Simulation summary

tetragonal AgLa$_2$Ni$_4$P$_3$ in #115 | HSEsol | average DOS within approximately ±0.4 eV of the Fermi level: 0.346 states/eV per atom
orthorhombic AgAl$_3$CuPt in #25, neutral Al monovacancy ($\mathrm{V_{Al}}$) (site 1 of 3), supercell of 24 atoms | r²SCAN+SOC | average DOS within approximately ±0.4 eV of the Fermi level: 0.374 states/eV per atom
D022 Pd$_3$Ta, substitutional Ag on the Ta site ($\mathrm{Ag_{Ta}}$), on 1 of 9 sublattice sites | HSE06 hybrid DFT | average DOS within approximately ±0.4 eV of the Fermi level: 0.337 states/eV per atom
monoclinic HfTe$_3$ in #11, substitutional Sn on the Hf site ($\mathrm{Sn_{Hf}}$), dopant: Sn, 25% | r²SCAN+rVV10 | average DOS within approximately ±0.4 eV of the Fermi level: 0.440 states/eV per atom
tetragonal N$_5$Sc$_4$Ti in #139, neutral Ti monovacancy ($\mathrm{V_{Ti}}$), supercell of 50 atoms | r2SCAN meta-GGA | average DOS within approximately ±0.4 eV of the Fermi level: 0.084 states/eV per atom
SrPdZnGa in R3m, Hf substituting for Sr, 1 in 8 | HISS | average DOS within approximately ±0.4 eV of the Fermi level: 0.331 states/eV per atom
Ir5In2Sn5 in I4mm, Ge substituting for In, 1 in 6 | DFT (PBEsol) (remark: doubtful: the average over energy may be far from the value at the Fermi level itself, and can even change the other way) | average DOS within approximately ±0.4 eV of the Fermi level: 0.406 states/eV per atom
monoclinic Pt$_8$Sb in #12 | OFR2 | average DOS within approximately ±0.4 eV of the Fermi level: 0.942 states/eV per atom
trigonal RuSc$_6$Te$_2$ in #157, substitutional Se on the Te site ($\mathrm{Se_{Te}}$), on 1 of 6 sublattice sites | optPBE-vdW | average DOS within approximately ±0.4 eV of the Fermi level: 0.968 states/eV per atom
Ca3Ag2Ge4 in C2/m, Ga substituting for Ge (3-fold site), 1 in 12 | HISS | average DOS within approximately ±0.4 eV of the Fermi level: 0.294 states/eV per atom
ZrNiAl-type RuScSi | HSE03 | average DOS within approximately ±0.4 eV of the Fermi level: 0.170 states/eV per atom
Sc3Ge4 in Cmcm | DFT-LDA | average DOS within approximately ±0.4 eV of the Fermi level: 0.377 states/eV per atom
trigonal Al$_2$Ga$_6$N$_7$P in #156 | r²SCAN-L | average DOS within approximately ±0.4 eV of the Fermi level: 0.042 states/eV per atom
rhombohedral InSSeZr in #160 | r2SCAN meta-GGA | average DOS within approximately ±0.4 eV of the Fermi level: 0.410 states/eV per atom
orthorhombic MoSiZr in #62, substitutional W on the Mo site ($\mathrm{W_{Mo}}$), dopant: W, 12.5% | r2SCAN meta-GGA | average DOS within approximately ±0.4 eV of the Fermi level: 0.424 states/eV per atom
tetragonal Pd$_{14}$ScZn in #123, neutral Pd monovacancy ($\mathrm{V_{Pd}}$) (site 3 of 5), supercell of 32 atoms | MS-PBEl | average DOS within approximately ±0.4 eV of the Fermi level: 1.109 states/eV per atom